First-principles data

We ran TASK on oxygen vacancy near the a-HfO2/a-InGa3Zn2O8 interface (0.1 Å into the amorphous HfO2 from interface 2, at a site bonded to 2 Hf + 1 In + 1 Zn) (remark: one site in one model; one charge is only metastable; the defect moves or rebonds away from this site; not converged with the cell's size; a lower structure may be missing; the same calculation in HSE06 missed its lab check) and found that its defect level (+2/+1) above E_V of a-InGa3Zn2O8 is 4.25 eV and its defect level (+2/0) above E_V of a-InGa3Zn2O8 is 3.09 eV.